* As dangling bond (backed by two Ga and one Al) with Se in place of the As near the interface of Al2O3 on As-terminated GaAs(001), 1.0 Å from interface 2 on the GaAs side, bottom As-terminated GaAs(001) surface in contact with Al2O3: HSE06 (remark: one site in one model; not checked against measurements) passivation reaction energy (negative if exothermic) exchanging atoms with trigonal Se and grey As (Fermi level at mid-gap of GaAs) -0.61 eV